DFT results

| Compound | Theory | Result |
|---|---|---|
| RuAl (100) [Pm-3m]/AgInO2 (01-12) [R-3m] interface | r²SCAN+rVV10 | shortest nearest-neighbour distance across the interface 1.99 Å; interfacial dipole energy -0.22 eV |
| Si3N4 (0001) [P6_3/m]/SrMg2As2 (0001) [P-3m1] interface | r²SCAN+rVV10 | ideal work of separation (W_sep) 2.49 J/m²; shortest nearest-neighbour distance across the interface 2.11 Å; interfacial dipole energy 2.10 eV |